## rhombohedral AlIn3Se6 (R3), -1.5% biaxial strain in the (0001) plane
DFT-PBEsol results
remark: without LO-TO splitting
highest zone-center phonon: 276 cm⁻¹